Simulation summary

crystal  theory  remark  E_subst for In replacing Si, with μ(In) = E(InH3, gas) − (3/2)E(H2, gas) and μ(Si) = E(solid Si) per atom [eV]  segregation energy ΔE_seg referenced to a like site 4.5 Å beneath the surface (negative values favour this site) [eV]
In substituting for one Si atom at a depth of 2.3 Å in Mo/Si-terminated tetragonal MoSi2(110)  RPBE on rescaled rev-vdW-DF2 geometries  the same calculation in rev-vdW-DF2 missed its lab check on pure metals  0.89  0.12